Simulation summary

[r²SCAN+rVV10//rev-vdW-DF2] CH₃CHC(ads) → CH₂CHC(ads) + H(ads) on Si-terminated C54-phase TiSi₂(111) (remark: not checked against measurements): reaction energy (each species adsorbed separately) = 0.29 eV
[rev-vdW-DF2//r²SCAN+rVV10] a-Al₂O₃ slab with 7.2 surface OH per nm², reaction Mo(CO)6 → Mo(CO)5* + CO at a full inhibitor layer of benzotriazole (bound by benzotriazole + OH* → C6H4N3* + H2O; 3.6 per nm²), less one molecule per cell,, 1.11 nm² cell (remark: not checked against measurements; one patch of a glass that a learned potential made; the slab has a lower form): transition-state energy (relative to the separated reactants) = 0.93 eV, activation barrier (from the adsorbed state) = 1.57 eV, reaction energy (from the separated reactants to the adsorbed products) = 0.96 eV, reaction energy (from the separated reactants to the separated products) = 0.88 eV
[r²SCAN on r²SCAN+rVV10 geometries] pristine Ir(111), surface Ir atom (bonded to 9 Ir, and to O of the adsorbate; 0.1 Å above the adsorbate-free surface's top heavy atom) beside intact adsorbed AlMe2(OiPr), coverage 0.98 per nm² (remark: partly dissociated, with a bond stretched by over 18%): Bader charge of Ir (ground state) = 0.12 e, Bader charge of Ir (with the core hole, counting its charge) = -0.04 e
[rev-vdW-DF2] the reaction cyclo[CH(SiCl3)CHCHCHCH]* → (Cp)* + SiCl3* on Si-terminated TiSi(210) (axes b < c < a): Si-C distance in the transition state (breaking bond) = 2.29 Å, magnitude of the transition state's imaginary frequency (rigid slab) = 188 cm-1, net Bader charge on the adsorbate in the transition state = -1.11 e, zero-point correction to the forward barrier = -0.05 eV
[HSE06 (partly with r²SCAN force constants) + T-matrix and Boltzmann transport] diamond-cubic Ge, Hf at a substitutional site, neutral, Hf relaxed off the site, like an interstitial beside a vacancy, 1e20 defects/cm³ (remark: the same calculation in r2SCAN missed its lab check; rough, as its electronic state depends on the k-points): lattice thermal conductivity at 200 K = 22.0 W/(m K), lattice thermal conductivity at 400 K = 15.0 W/(m K), lattice thermal conductivity at 600 K = 11.9 W/(m K)
[DD-PBE0 on HSE06 geometries] wurtzite GaN, interstitial Co atom, charge +1, spin 1, about C3v symmetry, nucleus: N with 4 Ga at 1.96 to 2.00 Å, 2.41 Å from the atom with the most spin, mean of 3 alike: isotropic ¹⁴N hyperfine coupling a = 9.35 MHz, axial ¹⁴N hyperfine coupling b (A∥ = a + 2b) = 1.20 MHz, quadrupole coupling eQVzz/h of ¹⁴N = -0.44 MHz, net spin on the atom (in its Voronoi cell) = 0.035 electrons
[PBEsol + transition-state theory with r²SCAN vibrations] Al adatom on RhAl(210) (CsCl prototype, Al-terminated), ideal cut, lowest-energy termination (remark: the same calculation in r2SCAN missed its lab check on pure metals' adatoms): log10 of the defect's own diffusion coefficient in cm²/s at 300 °C (along [001]) = -4.6, log10 of the surface mass-transport diffusivity δD in cm³/s at 100 °C (along [001], stoichiometric crystal) = -31.0, log10 of the surface mass-transport diffusivity δD in cm³/s at 300 °C (along [001], stoichiometric crystal) = -23.7, log10 of the surface mass-transport diffusivity δD in cm³/s at 400 °C (along [001], stoichiometric crystal) = -21.7
[transition-state theory on HSE06-D3(BJ)//r²SCAN+rVV10 with a CCSD(T) cluster correction] chlorine-passivated silicon (111) surface, reaction SiH3(g) + Cl* → SiH3Cl(g) (abstraction by a radical) at a surface Si atom, 1.15 nm² cell (remark: r2SCAN+rVV10 missed its lab check on barriers; a barrierless path may exist): log10 of the rate of crossing the barrier in s⁻¹ (from the gas at 1 Torr, per free site, 400 °C) = 2.3, log10 of the rate of crossing the barrier in s⁻¹ (from the gas at 1 Torr, per free site, 600 °C) = 2.8, log10 of the rate of crossing the barrier in s⁻¹ (from the gas at 1 Torr, per free site, 800 °C) = 3.2, log10 of the rate of crossing the barrier in s⁻¹ (from the gas at 1 Torr, per free site, 1000 °C) = 3.4
[transition-state theory on r²SCAN+rVV10 with rev-vdW-DF2's prefactor] single Co adatom on a clean TiN(111) slab terminated by Ti (remark: this method missed its lab check on barriers; functionals disagree on its spin; the slab's magnetism may be an artefact): rate per path of hopping in the easiest direction (25 °C) = 2e+10 s⁻¹, rate per path of hopping in the easiest direction (100 °C) = 5.2e+10 s⁻¹
[DFT-r2SCAN] reduced-density amorphous InGaZnO₄ (ρ = 4.75 g cm⁻³), Ga atom (neighbours O at 1.80, 1.83 and 1.89 Å; H at 1.57 Å; nearest metal Zn at 2.72 Å; 1.57 Å from the defect) at an O vacancy holding two H (charge 0; as two H on metals; the missing O was bonded to 2 In and 1 Ga; nearest metals Ga at 1.9 Å, In at 2.3 Å, In at 2.3 Å, In at 3.5 Å and Zn at 4.0 Å) (remark: such values missed their lab check; a learned potential made the glass): quadrupole coupling C_Q of ⁷¹Ga = 22.9 MHz, field-gradient asymmetry η = 0.42
[RPBE] L11 CuPt (remark: not checked against measurements): electron-phonon coupling constant λ = 0.160, transport electron-phonon coupling constant λ_tr (along a) = 0.173, transport electron-phonon coupling constant λ_tr (along c) = 0.106, logarithmic average phonon energy ω_log = 14.3 meV
[r²SCAN ΔSCF on r²SCAN+rVV10 geometries] amorphous SiO₂ surface with OH at an areal density of 4.1 nm⁻², Cl atom (in ClH2OSi; bonded to Si; accepting an H bond from O) of the adsorbed product of the step O-SiHCl2* + H2O → O-SiHCl(OH)* + HCl (earlier: SiHCl3 binds at O-H and loses Cl as HCl), coverage 0.69 per nm² (remark: its lab check passed, but had no case like this; one small patch, and a learned potential made the glass; the surface is metastable, as it has a lower form; the product may have lower forms): core-level Cl 2p3/2 binding energy (from the vacuum level of the adsorbate-free surface, calibrated to one measured line) = 205.97 eV
[r²SCAN+rVV10] W/1H-WS₂ monolayer with one upper-face S monovacancy (one W atom, no substrate), at the transition state for passing through: height above the sheet's mid-plane = 0.33 Å, Bader charge of W = 0.89 e, Hirshfeld moment of W = 0.00 μB, net spin moment = 0 μB, shortest W-S distance = 2.33 Å, shortest W-W distance = 2.38 Å
[r²SCAN+rVV10] hydroxylated rutile SnO2(110), with 4.7 terminal OH and 4.7 bridging OH per nm², band of the O-H stretch of hydrogen-bonded OH bonded to two Sn (6 modes per cell), 1.3 nm² cell (remark: such values missed their lab check in r2SCAN+rVV10): harmonic wavenumber of the band's lowest mode = 2919 cm-1, harmonic wavenumber of the band's highest mode = 2954 cm-1
[DFT-r2SCAN] substitutional N at the O site in a-InGaZnO with In:Ga:Zn = 2:2:1, at an O site originally bonded to Ga at 1.86 Å, Ga at 1.92 Å, In at 2.17 Å (remark: a learned potential made the glass; not checked against measurements, and a related check on crystals missed; one site in one model): transition level above valence band (+1/-1) = 0.47 eV
[rev-vdW-DF2//r²SCAN+rVV10] bulk Co (P63/mmc), etch reaction Co(s) + H(Me2amd)(g) → Co(Me2amd)(g) + 0.5 H2(g) (Me2amd = N,N'-dimethylacetamidinate) (remark: only r2SCAN+rVV10 has a lab check's verdict): overall reaction energy per atom removed = 3.91 eV